Calculated properties

## TiRh₂Ni (P4/mmm), Pd atom occupying a Ni lattice site (PdNi), 1 of 8 replaced
r2SCAN meta-GGA results
unit cell dimension a: 3.833 Å
cell length c: 3.613 Å
mean dopant-site bond length (CN = 12): 2.697 Å
volume change per atom: 1.049 %

## Sc₂S₃ (scandium(III) sulfide) (P1̄)
r2SCAN meta-GGA results
unit cell dimension a: 6.410 Å
b-axis length: 6.411 Å
cell length c: 12.27 Å

## Y6Al2C, (111) film, about 11 Å thick (on the ordered crystal's own axes)
DFT (PBEsol) results
unit cell dimension a: 6.781 Å
average nearest-neighbour interatomic distance: 2.575 Å
thickness between the outermost atoms: 8.404 Å

## Sb₃AsSe₆ (P2₁/m), Te atom occupying an As lattice site (TeAs), 1 of 4 replaced
r2SCAN+D3(BJ) results
unit cell dimension a: 11.85 Å
b-axis length: 3.981 Å
cell length c: 12.47 Å
mean dopant-site bond length (CN = 3): 2.684 Å
volume change per atom: 1.522 %

## Ag₃Sn (Imm2)
r2SCAN meta-GGA results
unit cell dimension a: 3.186 Å
b-axis length: 9.404 Å
cell length c: 5.075 Å
calculated density: 9.660 g/cm3
average nearest-neighbour interatomic distance: 2.909 Å
minimum distance between any two atoms: 2.904 Å
experiment: Ag3Sn (Pmmn): density = 9.83 g/cm³ (aged filings)

## cubic barium disilicide, Ta atom occupying a Ba lattice site (TaBa), 12.5% Ta-doped
r2SCAN meta-GGA results
unit cell dimension a: 6.620 Å
mean dopant-site bond length (CN = 8): 2.916 Å
volume change per atom: -5.216 %

## SrCo₂Ga₂ (I4/mmm)
r2SCAN meta-GGA results
unit cell dimension a: 4.169 Å
cell length c: 10.29 Å
calculated density: 6.405 g/cm3
average nearest-neighbour interatomic distance: 2.526 Å
minimum distance between any two atoms: 2.330 Å

## K₂HgSeTe (P2₁/m), S atom occupying a Se lattice site (SSe), 1 of 6 replaced
HSE06 hybrid DFT results
unit cell dimension a: 8.485 Å
b-axis length: 4.561 Å
cell length c: 10.38 Å
average distance from the dopant site to its nearest neighbor: 2.405 Å
volume change per atom: -0.857 %